- rhombohedral gallium monosulfide (R-3m), Sb-for-S substitution, site fraction 1/26: r²SCAN+D3(BJ) ΔE_sub 2.77 eV
- M-type gadolinium orthotantalate (C2/c), W-for-Gd substitution, site fraction 1/4: HSE06 ΔE_sub 8.16 eV